- α-cristobalite SiO$_{2}$(101) surface with 4.9 single silanol groups/nm², reaction O-SiHCl2* + H2O → O-SiCl2(OH)* + H2 (co-reactant's ligand exchange; following O-H* + SiHCl3 → O-SiHCl2* + HCl; the grafted Si is bonded to one O of the surface), 1.63 nm² surface cell: rev-vdW-DF2//r2SCAN+rVV10 (remark: not checked against measurements) reactant adsorption energy (negative if bound) -0.66 eV, reaction energy from separated reactants to separated products -1.08 eV, energy of reaction ΔE$_{r}$ at the most favourable site studied (reactants and products both separated) -1.21 eV, energy of the adsorbed products relative to the separated reactants, prior to desorption -1.15 eV, gaseous product desorption energy 0.06 eV